Simulation summary

1. bare InAs(110), surface In atom (bonded to 3 As, and to Cl of the adsorbate; 0.3 Å below the adsorbate-free surface's top heavy atom) beside the adsorbed product of the step TiCl4 → TiCl3* + Cl*, coverage 0.64 per nm²: HSE06 ΔSCF on r²SCAN+rVV10 geometries (remark: its lab check passed, but had no case like this; the product may have lower forms) In 3d5/2 CLS relative to the substrate component 0.12 eV